Simulation summary

formula, case, functional, Bader charge of Au [e], Hirshfeld moment of Au [μB], net spin moment [μB], shortest Au-Mo distance [Å]
isolated Au atom on free-standing monolayer 1H-MoS2 containing a tilt grain boundary of misorientation angle 21.8° made of 5- and 7-membered rings with Mo-Mo homoelemental bonds, where the atom settles on the sheet, r2SCAN+rVV10, 0.02, 0.01, 1, 2.73